- rutile O2Pt: PBEsol (remark: without LO-TO splitting) highest optical phonon frequency at Γ 738 1/cm [observed: O2Pt (α, P-3m1): highest zone-centre phonon 560 cm⁻¹ (Eg, highest of Raman-active modes only, Raman scattering)]
- beta-brass (CuZn): PBEsol (remark: without LO-TO splitting) highest optical phonon frequency at Γ 210 1/cm
- Heusler Ni2ScSn in No. 225: PBEsol (remark: without LO-TO splitting) highest optical phonon frequency at Γ 248 1/cm
- antiperovskite CInSc3 in No. 221: PBE (remark: without LO-TO splitting) highest optical phonon frequency at Γ 428 1/cm
- hexagonal close-packed Mg: LDA (remark: without LO-TO splitting) highest optical phonon frequency at Γ 259 1/cm [observed: highest zone-centre phonon 7.23 THz (hcp, 290 K, Γ3+ mode, from force-constant fit to measured phonon data)]
- tetragonal GePdPt in No. 119: r²SCAN (remark: without LO-TO splitting) highest optical phonon frequency at Γ 223 1/cm
- cubic C in No. 227, -0.8% strain applied along the [001] axis: GFN1-xTB (tight binding) (remark: without LO-TO splitting) highest optical phonon frequency at Γ 1328 1/cm [observed: unstrained C (diamond, Fd-3m): highest zone-centre phonon 1332 cm⁻¹ (single crystal, Raman)]
- tetragonal Cu2TaTi in No. 123: PET-OMat-S (machine-learned potential) (remark: without LO-TO splitting) highest optical phonon frequency at Γ 220 1/cm
- tetragonal Al2IrRh in No. 123: MACE-MPA-0 (machine-learned potential) (remark: without LO-TO splitting) highest optical phonon frequency at Γ 387 1/cm
- rock-salt SSc in No. 225, +3% (111) biaxial strain, out-of-plane dimension fixed: PET-MAD-S 1.6 (machine-learned potential) (remark: without LO-TO splitting) highest optical phonon frequency at Γ 289 1/cm
- half-Heusler AlLiSi, -2% equibiaxial strain in (110): PBEsol (remark: without LO-TO splitting) highest optical phonon frequency at Γ 401 1/cm
- tetragonal AsSiW in No. 129: PET-MAD-S 1.6 (machine-learned potential) (remark: without LO-TO splitting) highest optical phonon frequency at Γ 480 1/cm
- trigonal NiTi2 in No. 164: MACE-MPA-0 (machine-learned potential) (remark: without LO-TO splitting) highest optical phonon frequency at Γ 240 1/cm
- Hf2TiCN2 in P-3m1: PET-OMat-S (machine-learned potential) (remark: without LO-TO splitting) highest optical phonon frequency at Γ 619 1/cm
- tetragonal C2GeSi in No. 115: PBEsol (remark: without LO-TO splitting) highest optical phonon frequency at Γ 783 1/cm
- tetragonal CuMo2Ru in No. 99: PBEsol (remark: without LO-TO splitting) highest optical phonon frequency at Γ 231 1/cm